DFT results

- In4TaHf (P4/mmm, tetragonal): rev-vdW-DF2 N(E) within ~0.2 eV of EF 0.468 states/eV per atom, polycrystalline shear modulus in the Voigt-Reuss-Hill approximation 35.27 GPa, Hill Young's modulus EH 93.13 GPa, elastic modulus C11 111.1 GPa, elastic modulus C12 87.70 GPa, elastic modulus C13 48.66 GPa
- Ag3Sb (Pmmn, orthorhombic), (010) plane strained biaxially by +2.25%, remaining dimensions unchanged: MS0 N(E) within ~0.2 eV of EF 0.214 states/eV per atom, strain energy per atom 11.19 meV atom⁻¹, average of the two in-plane principal stresses (tension taken as positive) 3.995 GPa